* clean GaAs(001)(2×4)-β2, neutral B atom on Ga's site, 2.55 nm² cell: RPBE//r2SCAN+rVV10 (remark: r2SCAN+rVV10 missed its lab check) segregation energy from the sixth atomic layer to the second atomic layer (a fourfold site) (negative if favourable) 0.23 eV, segregation energy from the sixth atomic layer to the second atomic layer (a threefold site) (negative if favourable) -0.03 eV, segregation energy from the sixth atomic layer to the fourth atomic layer (negative if favourable) -0.11 eV